{"formula": "VAg3SSe3", "sg": "#160", "case": "point defect Cl_{S}, 1 out of 4", "xc": "WC", "calculated E_LUMO − E_HOMO [eV]": 0.000}
{"formula": "CoSc7Cl12", "sg": "#148", "case": "point defect Zr_{Sc} (next to 5 Cl and 1 Co), 1 out of 14", "xc": "DFT-PBEsol", "calculated E_LUMO − E_HOMO [eV]": 0.143, "calculated widest band gap in the vicinity of the Fermi level [eV]": 0.211}
{"formula": "Sn3Pb5SeTe7", "sg": "#160", "case": "point defect Sb_{Te} (site 5 of 7), 4.76% Sb substitution", "xc": "DFT (LDA)", "calculated E_LUMO − E_HOMO [eV]": 0.000}
{"formula": "In8P3Sb5", "sg": "R3m", "case": "neutral P vacancy (site 3 of 3), 48-atom cell", "xc": "mBEEF", "calculated E_LUMO − E_HOMO [eV]": 0.000}
{"formula": "AgGe2As3", "sg": "Cc", "case": "Sb substituting for As (site 1 of 3), 1 in 18", "xc": "HISS", "calculated E_LUMO − E_HOMO [eV]": 0.093}
{"formula": "CaF2", "sg": "Pnma", "case": "Ti substituting for Ca, 1 in 8", "xc": "DSH", "calculated E_LUMO − E_HOMO [eV]": 6.793, "net μ_spin per cell [μ_B]": 2, "highest spin moment of any atom [μ_B]": 1.746}
{"formula": "Ca3Gd4O9", "sg": "R3", "case": "Na substituting for Ca (site 2 of 3), 1 in 6", "xc": "hybrid DFT (HSE06)", "calculated E_LUMO − E_HOMO [eV]": 0.097}
{"formula": "Sn3Ge11Si2", "sg": "P3m1", "xc": "hybrid DFT (HSE06)", "calculated E_LUMO − E_HOMO [eV]": 0.040}
{"formula": "In6Ga2As7Sb", "sg": "Cm", "case": "neutral Sb-on-In antisite (site 3 of 6), 48-atom cell", "xc": "r2SCAN0", "remark": "doubtful: the moment doesn't fit the electron count, so bands are partly filled on this k-mesh", "calculated E_LUMO − E_HOMO [eV]": 0.000, "net μ_spin per cell [μ_B]": 1, "highest spin moment of any atom [μ_B]": 0.086}
{"formula": "Sn3Pb3SSe5", "sg": "#156", "case": "point defect Sn_{Se}[0] (site 2 of 5), 36-site supercell", "xc": "DFT-PBEsol", "calculated E_LUMO − E_HOMO [eV]": 0.000}
{"formula": "Cu2HgSnTe4", "sg": "I-42m", "case": "Cr substituting for Sn, 1 in 4", "xc": "HISS", "remark": "doubtful: the moment doesn't fit the electron count, so bands are partly filled on this k-mesh", "calculated E_LUMO − E_HOMO [eV]": 0.000, "net μ_spin per cell [μ_B]": 2.25, "highest spin moment of any atom [μ_B]": 3.620}
{"formula": "VPO4F", "sg": "#2", "case": "point defect Vac_{P}[0], 28-site supercell", "xc": "hybrid DFT (HSE06)", "calculated E_LUMO − E_HOMO [eV]": 1.480, "net μ_spin per cell [μ_B]": 1, "highest spin moment of any atom [μ_B]": 0.461}